Pca2_1 HfO2 (100) slab in vacuum (6 cation layers), polar axis c, 1×2 cell, bare, doped with 2 Y for Hf and 1 O vacancy per 51 Å² cell, dopants in the outermost cation layer; r2SCAN on r2SCAN+rVV10 geometries (remark: not checked against measurements; the doped film is only metastable); ΔE_sol (host + bixbyite Y2O3 → doped host + monoclinic HfO2) 0.157 eV per Y; change in vacuum-level offset upon doping (face nearer the dopants minus far face) -1.20 eV
Pca2_1 ZrO2 (100) slab in vacuum (6 cation layers), polar axis c, 1×2 cell, bare, doped with 2 Y for Zr and 1 O vacancy per 51 Å² cell, dopants in the middle layers; LDA on r2SCAN+rVV10 geometries (remark: not checked against measurements; the doped film is only metastable); ΔE_sol (host + bixbyite Y2O3 → doped host + monoclinic ZrO2) 0.467 eV per Y; absolute difference in vacuum-level step between the doped and undoped films 0.30 eV
Pca2_1 Hf0.5Zr0.5O2 (100) slab in vacuum (6 cation layers), polar axis c, Hf and Zr in alternate planes, 1×2 cell, bare, doped with 2 Y for Hf and 1 O vacancy per 51 Å² cell, dopants in the middle layers; LDA on r2SCAN+rVV10 geometries (remark: not checked against measurements; the doped film is only metastable); ΔE_sol (host + bixbyite Y2O3 → doped host + monoclinic HfO2) 0.444 eV per Y
7-cation-layer α-Al2O3(0001) slab (corundum, R-3c) in vacuum, indexed on a 4.8 × 4.8 × 13.0 Å cell, 2×2 cell, bare, doped with 1 Y for Al per 78 Å² cell, dopants in the second cation layer; r2SCAN+rVV10 (remark: not checked against measurements); solution energy (taking up bixbyite Y2O3 and giving off corundum) 2.510 eV per Y; change in vacuum-level offset upon doping (face nearer the dopants minus far face) -0.18 eV